Within HSE06+SOC, the junction between AlP0.25Sb0.75 and In0.25Ga0.75Sb, coherently strained to (110)-oriented GaSb is found to have a conduction band offset (In0.25Ga0.75Sb relative to AlP0.25Sb0.75) of -0.249 eV, a valence band offset (AlP0.25Sb0.75 relative to In0.25Ga0.75Sb) of -0.635 eV, a theoretical E_g(AlP0.25Sb0.75) of 1.31 eV and a theoretical E_g(In0.25Ga0.75Sb) of 0.428 eV.
the junction between β-AlIn0.5Ga0.5O3 and β-Al0.75In0.5Ga0.75O3, coherently strained to (001)-oriented β-In0.5Ga1.5O3 was studied in a dielectric-dependent hybrid+SOC, where its conduction band offset (β-Al0.75In0.5Ga0.75O3 relative to β-AlIn0.5Ga0.5O3) equals -0.0482 eV, its theoretical E_g(β-AlIn0.5Ga0.5O3) equals 4.99 eV and its theoretical E_g(β-Al0.75In0.5Ga0.75O3) equals 4.78 eV.
the junction between Si0.09375Ge0.90625 and Cd0.25Mg0.75S0.75Se0.25, coherently strained to (110)-oriented GaAs was studied in HSE06+SOC (remark: this method failed a lab check: barrier for electrons), where its conduction band offset (Cd0.25Mg0.75S0.75Se0.25 relative to Si0.09375Ge0.90625) equals 0.0770 eV.
Within HSE06+SOC, the junction between GaAs0.625P0.1875Sb0.1875 and Ge, coherently strained to (110)-oriented Ge (remark: this method failed a lab check: barrier for electrons) is found to have a conduction band offset (Ge relative to GaAs0.625P0.1875Sb0.1875) of -0.116 eV.
Within HSE06+SOC, the junction between ZnTe and Zn0.25Cd0.75Se, coherently strained to (001)-oriented ZnTe is found to have a conduction band offset (Zn0.25Cd0.75Se relative to ZnTe) of -1.26 eV, a valence band offset (ZnTe relative to Zn0.25Cd0.75Se) of 0.744 eV, a theoretical E_g(ZnTe) of 1.99 eV and a theoretical E_g(Zn0.25Cd0.75Se) of 1.47 eV.
Within HSE06+SOC, the junction between In0.75Ga0.25Sb and InAs0.125P0.0625Sb0.8125, coherently strained to (001)-oriented In0.5Al0.5Sb (remark: a layer has next to no gap) is found to have a conduction band offset (InAs0.125P0.0625Sb0.8125 relative to In0.75Ga0.25Sb) of -0.144 eV, a valence band offset (In0.75Ga0.25Sb relative to InAs0.125P0.0625Sb0.8125) of 0.0837 eV, a theoretical E_g(In0.75Ga0.25Sb) of 0.106 eV and a theoretical E_g(InAs0.125P0.0625Sb0.8125) of 0.0458 eV.
Within HSE06+SOC, the junction between AlAs0.875Sb0.125 and In0.1875Al0.75Ga0.0625As0.9375Sb0.0625, coherently strained to (001)-oriented GaAs is found to have a conduction band offset (In0.1875Al0.75Ga0.0625As0.9375Sb0.0625 relative to AlAs0.875Sb0.125) of 0.103 eV, a valence band offset (AlAs0.875Sb0.125 relative to In0.1875Al0.75Ga0.0625As0.9375Sb0.0625) of -0.0788 eV, a theoretical E_g(AlAs0.875Sb0.125) of 1.62 eV and a theoretical E_g(In0.1875Al0.75Ga0.0625As0.9375Sb0.0625) of 1.65 eV.
Within HSE06+SOC, the junction between Al0.9375Ga0.0625N and GaN, coherently strained to (0001)-oriented AlN is found to have a conduction band offset (GaN relative to Al0.9375Ga0.0625N) of -1.29 eV, a theoretical E_g(Al0.9375Ga0.0625N) of 5.47 eV and a theoretical E_g(GaN) of 3.32 eV.
Within HSE06+SOC, the junction between In0.1875Ga0.8125As0.8125Sb0.1875 and Al0.3125Ga0.6875As, coherently strained to (001)-oriented GaAs is found to have a conduction band offset (Al0.3125Ga0.6875As relative to In0.1875Ga0.8125As0.8125Sb0.1875) of 0.376 eV, a valence band offset (In0.1875Ga0.8125As0.8125Sb0.1875 relative to Al0.3125Ga0.6875As) of 0.533 eV, a theoretical E_g(In0.1875Ga0.8125As0.8125Sb0.1875) of 0.810 eV and a theoretical E_g(Al0.3125Ga0.6875As) of 1.72 eV.
the junction between In0.125Al0.875As0.3125Sb0.6875 and InAs0.8125P0.125Sb0.0625, coherently strained to (110)-oriented GaP0.0625Sb0.9375 was studied in HSE06+SOC, where its conduction band offset (InAs0.8125P0.125Sb0.0625 relative to In0.125Al0.875As0.3125Sb0.6875) equals -1.26 eV, its valence band offset (In0.125Al0.875As0.3125Sb0.6875 relative to InAs0.8125P0.125Sb0.0625) equals 0.0929 eV, its theoretical E_g(In0.125Al0.875As0.3125Sb0.6875) equals 1.49 eV and its theoretical E_g(InAs0.8125P0.125Sb0.0625) equals 0.322 eV.
the junction between In0.0625Ga0.9375As and Al0.875Ga0.125As0.75Sb0.25, coherently strained to (001)-oriented GaAs was studied in HSE06+SOC, where its conduction band offset (Al0.875Ga0.125As0.75Sb0.25 relative to In0.0625Ga0.9375As) equals 0.160 eV, its valence band offset (In0.0625Ga0.9375As relative to Al0.875Ga0.125As0.75Sb0.25) equals 0.0613 eV, its theoretical E_g(In0.0625Ga0.9375As) equals 1.19 eV and its theoretical E_g(Al0.875Ga0.125As0.75Sb0.25) equals 1.41 eV.
CdS0.75Te0.25/In0.5Al0.1875Ga0.3125As on Cd0.25Mg0.75Se(110) was studied in HSE06+SOC (remark: this method failed a lab check: barrier for electrons), where its conduction band offset (In0.5Al0.1875Ga0.3125As relative to CdS0.75Te0.25) equals -0.0550 eV.
the junction between GaAs0.4375Sb0.5625 and In0.1875Al0.0625Ga0.75As0.5Sb0.5, coherently strained to (001)-oriented InP was studied in HSE06+SOC, where its conduction band offset (In0.1875Al0.0625Ga0.75As0.5Sb0.5 relative to GaAs0.4375Sb0.5625) equals -0.0666 eV, its valence band offset (GaAs0.4375Sb0.5625 relative to In0.1875Al0.0625Ga0.75As0.5Sb0.5) equals 0.0272 eV, its theoretical E_g(GaAs0.4375Sb0.5625) equals 0.693 eV and its theoretical E_g(In0.1875Al0.0625Ga0.75As0.5Sb0.5) equals 0.653 eV.
Al0.6875Ga0.3125N/Al0.3125Ga0.6875N on Al0.3125Ga0.6875N(10−10) was studied in HSE06+SOC, where its conduction band offset (Al0.3125Ga0.6875N relative to Al0.6875Ga0.3125N) equals -0.413 eV, its theoretical E_g(Al0.6875Ga0.3125N) equals 4.51 eV and its theoretical E_g(Al0.3125Ga0.6875N) equals 3.90 eV.
the junction between In0.75Al0.25As0.5Sb0.5 and InAs0.375Sb0.625, coherently strained to (001)-oriented In0.75Al0.25As0.5Sb0.5 was studied in HSE06+SOC (remark: a layer has next to no gap), where its conduction band offset (InAs0.375Sb0.625 relative to In0.75Al0.25As0.5Sb0.5) equals -0.280 eV, its valence band offset (In0.75Al0.25As0.5Sb0.5 relative to InAs0.375Sb0.625) equals -0.292 eV, its theoretical E_g(In0.75Al0.25As0.5Sb0.5) equals 0.548 eV and its theoretical E_g(InAs0.375Sb0.625) equals -0.0243 eV.
Within HSE06+SOC, the junction between GaAs0.5Sb0.5 and Al0.875Ga0.125As0.25Sb0.75, coherently strained to (001)-oriented AlAs0.25Sb0.75 is found to have a conduction band offset (Al0.875Ga0.125As0.25Sb0.75 relative to GaAs0.5Sb0.5) of 0.708 eV, a valence band offset (GaAs0.5Sb0.5 relative to Al0.875Ga0.125As0.25Sb0.75) of 0.341 eV, a theoretical E_g(GaAs0.5Sb0.5) of 0.409 eV and a theoretical E_g(Al0.875Ga0.125As0.25Sb0.75) of 1.46 eV.
the junction between In0.8125Ga0.1875P and In0.875Ga0.125As0.625P0.375, coherently strained to (001)-oriented InP was studied in HSE06+SOC, where its conduction band offset (In0.875Ga0.125As0.625P0.375 relative to In0.8125Ga0.1875P) equals -0.350 eV, its valence band offset (In0.8125Ga0.1875P relative to In0.875Ga0.125As0.625P0.375) equals -0.289 eV, its theoretical E_g(In0.8125Ga0.1875P) equals 1.37 eV and its theoretical E_g(In0.875Ga0.125As0.625P0.375) equals 0.729 eV.
AlAs0.6875Sb0.3125/Al0.9375Ga0.0625P0.625Sb0.375 on GaAs(001) was studied in HSE06+SOC, where its conduction band offset (Al0.9375Ga0.0625P0.625Sb0.375 relative to AlAs0.6875Sb0.3125) equals -0.0493 eV, its valence band offset (AlAs0.6875Sb0.3125 relative to Al0.9375Ga0.0625P0.625Sb0.375) equals 0.0854 eV, its theoretical E_g(AlAs0.6875Sb0.3125) equals 1.29 eV and its theoretical E_g(Al0.9375Ga0.0625P0.625Sb0.375) equals 1.33 eV.
In0.25Ga0.75As/In0.75Al0.25As0.125P0.875 on InP(001) was studied in HSE06+SOC, where its conduction band offset (In0.75Al0.25As0.125P0.875 relative to In0.25Ga0.75As) equals 0.510 eV, its valence band offset (In0.25Ga0.75As relative to In0.75Al0.25As0.125P0.875) equals 0.537 eV, its theoretical E_g(In0.25Ga0.75As) equals 0.609 eV and its theoretical E_g(In0.75Al0.25As0.125P0.875) equals 1.66 eV.
Within HSE06+SOC, the junction between Ge and Si0.1875Ge0.6875Sn0.125, coherently strained to (001)-oriented Si0.3125Ge0.6875 is found to have a conduction band offset (Si0.1875Ge0.6875Sn0.125 relative to Ge) of -0.0749 eV, a valence band offset (Ge relative to Si0.1875Ge0.6875Sn0.125) of -0.0681 eV, a theoretical E_g(Ge) of 0.699 eV and a theoretical E_g(Si0.1875Ge0.6875Sn0.125) of 0.556 eV.
Within HSE06+SOC, Si0.3125Ge0.6875/Ge0.90625Sn0.09375 on Ge0.96875Sn0.03125(001) is found to have a conduction band offset (Ge0.90625Sn0.09375 relative to Si0.3125Ge0.6875) of 0.0816 eV, a valence band offset (Si0.3125Ge0.6875 relative to Ge0.90625Sn0.09375) of -0.325 eV, a theoretical E_g(Si0.3125Ge0.6875) of 0.674 eV and a theoretical E_g(Ge0.90625Sn0.09375) of 0.431 eV.
the junction between La0.5Y0.5Al0.25Sc0.75O3 and Sr0.5Ca0.5Hf0.25Ti0.75O3, coherently strained to (001)-oriented CaZrO3 was studied in a dielectric-dependent hybrid+SOC (remark: this method failed a lab check: barrier for electrons), where its conduction band offset (Sr0.5Ca0.5Hf0.25Ti0.75O3 relative to La0.5Y0.5Al0.25Sc0.75O3) equals -2.49 eV.
Within HSE06+SOC, the junction between In0.125Al0.8125Ga0.0625As0.125P0.875 and Al0.5625Ga0.4375As, coherently strained to (110)-oriented GaP0.875Sb0.125 is found to have a conduction band offset (Al0.5625Ga0.4375As relative to In0.125Al0.8125Ga0.0625As0.125P0.875) of 0.167 eV, a valence band offset (In0.125Al0.8125Ga0.0625As0.125P0.875 relative to Al0.5625Ga0.4375As) of -0.697 eV, a theoretical E_g(In0.125Al0.8125Ga0.0625As0.125P0.875) of 2.09 eV and a theoretical E_g(Al0.5625Ga0.4375As) of 1.56 eV.
Within HSE06+SOC, the junction between In0.625Ga0.375As0.9375Sb0.0625 and In0.625Ga0.375As, coherently strained to (110)-oriented InP is found to have a conduction band offset (In0.625Ga0.375As relative to In0.625Ga0.375As0.9375Sb0.0625) of -0.0170 eV, a valence band offset (In0.625Ga0.375As0.9375Sb0.0625 relative to In0.625Ga0.375As) of 0.107 eV, a theoretical E_g(In0.625Ga0.375As0.9375Sb0.0625) of 0.463 eV and a theoretical E_g(In0.625Ga0.375As) of 0.553 eV.